First-principles data

* alpha-Al2O3 (space group R-3c), interstitial Ni, charge +1, spin 1/2, about Ci symmetry, nucleus: Al with 6 O at 1.84 to 1.99 Å, 3.68 Å from the atom with the most spin, mean of 2 alike: HSE06 hybrid DFT (remark: the isotropic part lacks core polarization) ²⁷Al Fermi contact coupling A_iso 3.54 MHz, ²⁷Al anisotropic hyperfine constant b (A∥ = a + 2b) 0.62 MHz
* wurtzite AlN (space group P63mc), C on N's site next to C on N's site, charge +3, spin 1/2, about Cs symmetry, nucleus: Al with 3 N at 1.81 to 2.19 Å, 2 C at 1.93 to 2.24 Å and 2 Al at 2.61 Å, 2.24 Å from the atom with the most spin: DD-PBE0 on HSE06 geometries (remark: the isotropic part lacks core polarization) ²⁷Al Fermi contact coupling A_iso 147 MHz, ²⁷Al anisotropic hyperfine constant b (A∥ = a + 2b) 15.0 MHz